{"formula": "(Zn, Zr)-codoped w-AlN with Zn on 16.7% and Zr on 16.7% of cation sites", "case": "(0001) layer under equibiaxial strain of 0%, one Al32Zn8Zr8N48 special quasi-random cell, domain-wall-free polarity inversion through the h-BN-like layered structure", "xc": "LDA", "remark": "the same calculation in r2SCAN+rVV10 missed its lab check; real films switch at far lower fields", "intrinsic coercive field from the path's steepest slope (forward) [MV/cm]": 25.6, "intrinsic coercive field from the path's steepest slope (backward) [MV/cm]": 25.4}
{"formula": "MgO", "sg": "Fm-3m, #225", "case": "Na–H complex (Na(Mg)–H(i)), charge -1, spin 1/2, about C3v symmetry, nucleus: Mg with 6 O at 1.98 to 2.12 Å, 3.53 Å from the atom with the most spin, mean of 3 alike", "xc": "HSE06", "remark": "this charge is never the stable one", "quadrupole coupling eQVzz/h of ²⁵Mg [MHz]": -7.32, "field-gradient asymmetry η": 0.01, "net spin on the atom (in its Voronoi cell) [electrons]": 0.003}
{"formula": "reaction Ni(CH2CHCH2)(Cp)* → Ni(CH2CCH2)(Cp)* + H* on Si-terminated NiSi2(111) precovered with 7.8 Cl per nm²", "case": "1.15 nm² of surface per periodic cell", "xc": "RPBE//rev-vdW-DF2", "remark": "the surface itself rearranges; the layer rearranges into a higher form than its reference, and a lower one may exist", "activation barrier from the adsorbed reactant [eV]": 4.29, "energy of the transition state relative to the gas-phase reactant [eV]": 4.27}
{"formula": "cubic BAs", "sg": "F-43m, #216", "case": "Fe replacing B (Fe(B)), spin magnetic moments of 5 and 4 μB in charge states 0 and -1, respectively", "xc": "DD-r2SCAN", "remark": "the spin is unsure; such values missed their lab check", "emission width at 0 K (electron capture at charge 0) [eV]": 0.09, "emission width at 0 K (hole capture at charge -1) [eV]": 0.10}
{"formula": "4H-SiC", "sg": "P63mc", "case": "Cl on C's site next to vanadium (V, which isn't a vacancy) on Si's site, 4H polytype, charge 0, spin 1, on the quasi-cubic site of C and the quasi-cubic site of Si, about Cs symmetry, nucleus: Cl with 2 Si at 2.23 to 2.24 Å and 1 V at 2.35 Å, part of the defect, 2.35 Å from the atom with the most spin", "xc": "HSE06", "quadrupole coupling eQVzz/h of ³⁵Cl [MHz]": 20.6, "field-gradient asymmetry η": 0.55, "net spin on the atom (in its Voronoi cell) [electrons]": 0.030, "net s spin on the atom (in its PAW sphere) [electrons]": -0.001, "net p spin on the atom (in its PAW sphere) [electrons]": -0.011, "net d spin on the atom (in its PAW sphere) [electrons]": 0.012}
{"formula": "an O dangling bond (backed by three Hf) with added H near the interface of amorphous HfO2 on monolayer WS2", "case": "1.9 Å into the amorphous HfO2 from interface 1", "xc": "HSE06+D3(BJ)", "remark": "one site in one model; shallow levels aren't counted; a lower structure may be missing", "stable charge across the gap of monolayer WS2 [e]": 0.00}
{"formula": "SiHCl3 adsorbed on Si-terminated TaSi2(10-12) precovered with 7.9 Si per nm²", "case": "1.53 nm² cell", "xc": "r2SCAN+rVV10//rev-vdW-DF2", "remark": "the same calculation in rev-vdW-DF2 missed its lab check on clean surfaces", "adsorption energy (negative if bound) [eV]": -0.48}
{"formula": "alpha-GaN", "case": "Al–Mg complex (Al(Ga)–Mg(Ga)), spin-1/2 center with charge 0 and roughly C1 symmetry", "xc": "r2SCAN on HSE06 geometries", "remark": "may not be the lowest state of this charge; not fully relaxed; the cell is far too small for this state", "net spin on all the Al atoms [electrons]": 0.00, "net spin on all the Ga atoms [electrons]": -0.05, "net spin on all the Mg atoms [electrons]": 0.00, "net spin on all the N atoms [electrons]": 1.04}
{"formula": "amorphous In-Zn-O with In:Zn = 2:1", "case": "In atom (bonded to 5 O at 2.07 to 2.23 Å) (the higher in coupling of 2 such), defect-free, melt-quenched sample 5", "xc": "HSE06 on r2SCAN geometries", "remark": "such values missed their lab check, which had only other elements; a learned potential made the glass", "quadrupole coupling C_Q of ¹¹⁵In [MHz]": -217}
{"formula": "monoclinic ZrO2", "sg": "P2_1/c, #14", "case": "C–N complex (C(O)–N(O)), charge 0, spin 1/2, on the O site with 4 Zr at a mean 2.21 Å and the O site with 3 Zr at a mean 2.09 Å, about C1 symmetry, nucleus: N with 1 C at 1.41 Å and 3 Zr at 2.11 to 2.56 Å, part of the defect and with the most spin", "xc": "HSE06", "remark": "this charge is never the stable one", "principal ¹⁴N hyperfine value (smallest in size) [MHz]": -2.74, "principal ¹⁴N hyperfine value (middle in size) [MHz]": -3.48, "principal ¹⁴N hyperfine value (largest in size) [MHz]": 50.9, "core-polarization part of the isotropic ¹⁴N hyperfine coupling [MHz]": -18.1}
{"formula": "amorphous Al2O3 sandwiched between TaN(001) electrodes with 4.8 additional O atoms/nm²", "case": "N atom (bonded to 5 Ta at 2.10 to 2.20 Å; 3.0 Å from the defect's centre; in the electrode's outer plane) at C on O's site (2.1 Å into the amorphous Al2O3 from the electrode's outer plane) in a stack", "xc": "r2SCAN ΔSCF", "remark": "atoms' shifts narrowly missed their lab check; one small model of the interface; the stack has a lower, rebuilt form", "core-level N 1s binding energy (from the Fermi level, calibrated to one measured line) [eV]": 397.61, "core-level N 1s binding-energy shift (relative to the mean line inside the electrode without the defect) [eV]": -0.54}
{"formula": "Ga dangling bond with N_3 back-bonding and an added Br, near the SiO2/GaN interface on the polar faces", "case": "Ga-face GaN(0001)/SiO2, interface no. 1, 0.7 Å on the GaN side", "xc": "r2SCAN", "remark": "one site in one model; a metastable level in HSE06; a lower structure may be missing; the passivant also bonds to other atoms; a nearby site is lower; a lower state of another sort isn't counted; the same calculation in HSE06 missed its lab check", "transition level above valence band of GaN (+2/+1) [eV]": 0.03}
{"formula": "Sn on W's site beside an adatom of H in free-standing monolayer 2H-WSe2", "xc": "r2SCAN+rVV10+SOC", "remark": "the same atoms are lower as another defect; such values missed their lab check", "transition level above valence band (+1/0) [eV]": -0.08, "transition level below conduction band (+1/0) [eV]": 1.50, "transition level relative to the vacuum level (+1/0) [eV]": -5.17, "transition level above valence band (0/-1) [eV]": 0.70, "transition level below conduction band (0/-1) [eV]": 0.71, "transition level relative to the vacuum level (0/-1) [eV]": -4.39}
{"formula": "ferroelectric orthorhombic (Pca2_1) Hf0.5Zr0.5O2(111) sandwiched between short-circuited Pt(111) electrodes", "case": "6 cation planes thick, ordered alloy, fcc Pt strained to fit the film, abrupt single-domain model, polarization counted from cubic fluorite, with Si in place of all the outermost cations at its top interface, at the bottom electrode", "xc": "TASK on r2SCAN+rVV10 geometries", "remark": "the same calculation in r2SCAN+rVV10 missed its lab check; an electrode reconstructed; rough, as the potential in the film isn't linear; includes any change in the interface's bonding", "change in the electron barrier on polarization switching (pointing away from the electrode minus toward it) [eV]": -0.28}
{"formula": "clean Al(111) surface", "case": "band of the antisymmetric Mo-O stretch of O bonded to Al and Mo (mixed with the Al-O stretch of O bonded to Al and Mo; one mode per cell) at the reacting site after the step MoO2Cl2 → MoO2Cl* + Cl*, cell covering 1.1 square nanometres", "xc": "PBEsol", "remark": "the product may have lower forms", "mean length of the stretching bonds [Å]": 1.840}
{"formula": "the transition state of the gas-phase ligand exchange PtH2(MeCp)(CH3) + SiH4 → PtH3(MeCp) + SiH3CH3", "case": "singlet path", "xc": "ωB97X-D3(BJ)", "magnitude of the imaginary frequency [cm-1]": 298, "Pt-Si distance (additional bond between the two reactants) [Å]": 2.46, "Pt-Si Mayer bond order (additional bond between the two reactants)": 0.47, "total Hirshfeld charge on the first reactant's atoms [e]": 0.13}
{"formula": "heavily doped AlAs (F-43m) with 3.12% substitution of As by S ([S] = 6.8×10²⁰ cm⁻³)", "case": "neutral dopants arranged periodically, fixed undoped r2SCAN cell, without spin-orbit interaction", "xc": "r2SCAN", "remark": "the same calculation in HSE06 missed its lab check", "calculated change in the band gap (undoped host with as many electrons in jellium) [eV]": -0.010, "optical effective mass (undoped host with as many electrons in jellium) [m_e]": 0.408, "unscreened plasma energy (undoped host with as many electrons in jellium) [eV]": 1.52}
{"formula": "Al(N(CH3)2)3(g) + CH3SH(g) → Al(N(CH3)2)2(CH3S)(g) + HN(CH3)2(g)", "xc": "ωB97X-D3(BJ)", "Al-N distance (reacting bond in the first reactant) [Å]": 1.78, "Al-N Mayer bond order (reacting bond in the first reactant)": 1.11, "Hirshfeld charge on the Al in the first reactant [e]": 0.58, "H-S distance (reacting bond in the second reactant) [Å]": 1.34, "H-S Mayer bond order (reacting bond in the second reactant)": 0.98}
{"formula": "[Ca(H2SiO4)(H2O)6] species in an aqueous medium", "case": "capped octahedral, singlet, ligand bound by 1 O, protonated at O ×2; ligand, in any protonation state: silicate", "xc": "ωB97M-V/SMD//B3LYP-D4 with 12 explicit outer waters", "total intrinsic atomic orbital charge on the outer waters [e]": -0.06}
{"formula": "HfF4(-111) surface", "case": "reaction Hf* + F* + SiCl4(g) → HfCl* + SiFCl3(g) at a top Hf atom (originally bonded to 6 F), simulation cell with a 1.78 nm² cross-section parallel to the surface", "xc": "RPBE//r2SCAN+rVV10", "remark": "not checked against measurements", "reaction energy of the ligand's uptake [eV]": -0.16}
{"formula": "β-Si3N4(0001) covered with NH2 (6.0 nm⁻²) and NH (6.0 nm⁻²)", "case": "band of the symmetric C-H stretch of CH3 bonded to N (mixed with the C-H stretch of CH3 bonded to N; 2 modes per cell) at the reacting site after the step N-H* + Mo(NtBu)2(NMe2)2 → N-Mo(NtBu)2(NMe2)* + HNMe2, cell covering 1.5 square nanometres", "xc": "r2SCAN+rVV10", "remark": "not checked against measurements; the product may have lower forms", "infrared intensity (per cell, field normal to the surface) [km/mol]": 50}
{"formula": "Pmc2₁ MgZnO2 with an Ce-for-Zn substitution level of 3.12% (6.6×10²⁰ cm⁻³)", "case": "atomically ordered alloy, neutral dopants on a regular lattice, r2SCAN cell of the dopant-free crystal, SOC off", "xc": "r2SCAN", "remark": "not checked against measurements; its carriers are neither clearly free nor bound", "shift of the valence band edge on doping (aligned at the host's cores) [eV]": -0.019, "spectral weight kept by the valence band edge [%]": 94, "share of the valence band edge on Ce [%]": 0.0, "spin splitting of the valence band edge (minority minus majority) [eV]": 0.000, "shift of the conduction band edge on doping (aligned at the host's cores) [eV]": 0.002, "spectral weight kept by the conduction band edge [%]": 94}
{"formula": "gaseous PdCl2(PMe3)", "case": "name: dichloro(trimethylphosphine)palladium", "xc": "binary-encounter-Bethe (BEB) theory on G0W0 levels//ωB97X-D3(BJ)", "remark": "not checked against measurements", "electron-impact ionization rate coefficient (Maxwellian electrons, kT = 2 eV) [m³/s]": 8.6e-16, "electron-impact ionization rate coefficient (Maxwellian electrons, kT = 3 eV) [m³/s]": 6.5e-15, "electron-impact ionization rate coefficient (Maxwellian electrons, kT = 5 eV) [m³/s]": 4e-14, "electron-impact ionization rate coefficient (Maxwellian electrons, kT = 10 eV) [m³/s]": 2e-13}
{"formula": "OH⁻-mediated Si–N bond scission in the SiCN model cluster SiF3-N(CH3)2 in water", "case": "explicit solvation by 3 further H2O, 1 mol dm⁻³ etchant, by an associative mechanism", "xc": "r2SCAN-D4/SMD//B3LYP-D4", "remark": "this method missed its lab check", "Gibbs energy of the third intermediate relative to the separated reactants (adduct, 25 °C) [kJ/mol]": -78.9, "Gibbs energy of the product complex relative to the separated reactants (25 °C) [kJ/mol]": -119.3}